First-principles data

With HSE06, we obtain for Mg2Ti3O8 [R-3m] a total magnetic moment per atom of 0.00 μB/atom.
With PBEsol, we obtain for the (0001) surface of Sc2Mn3Fe [P63/mmc] a surface energy σ of 2.41 J m-2.
With r²SCAN, we obtain for La2PdSiO6 [C2/m] a crystal density of 6.19 g/cm3, an energy above the convex hull of competing phases of 100 meV/atom and an atomization energy per atom of 6.27 eV atom⁻¹.
With r²SCAN, we obtain for RuNb2O6 [R3] a computed energy gap of 0.96 eV.
Calculations on Ag3As2 [C2/m] with r²SCAN+rVV10 yield a computed energy gap of 0.00 eV.
With r²SCAN+rVV10, we obtain for CsVSe2 [I4122] a cell volume per atom of 36.9 A^3/atom.
Calculations on CaAg4MgO4 [P-1] with r²SCAN yield a cell volume per atom of 15.4 A^3/atom.
Calculations on a (01-11)-oriented surface of FeRuIr [P3m1] with r²SCAN yield a surface energy σ of 2.39 J m-2.
With r²SCAN+rVV10, we obtain for Li2C2O4·8H2O [P-1] a cell volume per atom of 7.6 A^3/atom.
Calculations on Y2RuO5 [P42/m] with r²SCAN yield a maximum local magnetic moment of 1.11 Bohr magnetons, a μ_0M_s of 0.00 T and an E(lowest non-FM order) − E(FM) of -16 meV per magnetic atom.
With r²SCAN, we obtain for Ba2Ru2ZnSb4 [Cm] a cell volume per atom of 27.4 A^3/atom.
Calculations on Cu2ThO4 [I41/a] with r²SCAN+U yield a crystal density of 8.42 g/cm3.